DFT results

Formula & Space group & System & Functional & Remark & Energy of substitution [eV] \\
\hline
Mo$_{2}$Nb$_{2}$CN$_{3}$ & #10 & point defect P$_{\mathrm{N}}$ (site 2 of 3), 1 in 12 & r2SCAN & - & 3.55 \\
LaNiP & P63/mmc & Zn substituting for Ni, 1 in 12 & HSE06 & doubtful: it includes the strain energy of another functional's geometry & 0.79 \\